Simulation summary

crystal; space group; system; functional; calculated band-gap energy [eV]
ordered Ge0.75Si0.25; R3m, no. 160; biaxial ε∥ = +2%, (0001) plane; HSE12; 0.87